4H-SiC (P63mc), defect pair of interstitial hydrogen and a substitutional magnesium impurity at the silicon site, 4H polytype, charge -1, Cs symmetry by HSE06 at r2SCAN's lattice → bond length H-C (at the defect) 1.087 Å
sinoite (Si2N2O), defect pair of interstitial hydrogen and a substitutional carbon impurity at the nitrogen site, charge 0, C1 symmetry by PBEsol at r2SCAN's lattice → bond length H-C (at the defect) 1.116 Å
diamond (C), defect pair of interstitial hydrogen and a substitutional boron atom, charge 0, C1 but nearly Cs symmetry by HSE06 at r2SCAN's lattice → bond length H-C (at the defect) 1.133 Å, bond length B-H (at the defect) 1.196 Å
polar orthorhombic HfO2 (Pca21), defect pair of interstitial hydrogen and a substitutional carbon impurity at the oxygen site, charge -1, at a 4-fold site of O, C1 symmetry by RPBE at r2SCAN's lattice → bond length H-C (at the defect) 1.104 Å
cubic InP (F-43m), defect pair of interstitial hydrogen and a substitutional carbon impurity at the phosphorus site, charge 0, C3v symmetry by HSE06 at r2SCAN's lattice → bond length H-C (at the defect, 64-site cell, one k-point) 1.106 Å
2H-MoS2, defect pair of interstitial hydrogen and a substitutional carbon impurity at the sulfur site, 2H polytype, at the measured lattice, charge -1, C3v symmetry by HSE → bond length H-C (at the defect) 1.089 Å